Computed values

formula; symmetry; functional; volume [Å³/atom]
magnesium zinc oxide MgZn6O7; Imm2, No. 44; LDA; 11.4
Ge3Sb4; P31c, No. 159; PBEsol; 30.3